Calculated properties

rev-vdW-DF2 run on Mo(cyclo[CCHCHCHCH])Cp adsorbed on Mo(321) finished: d_min(Mo_ads-Mo_surf) = 2.61 Å, d_min(C–Mo), adsorbate C to surface Mo = 2.32 Å, longest intra-adsorbate Mo-C bond length = 2.39 Å, longest C-C bond length in the adsorbate = 1.46 Å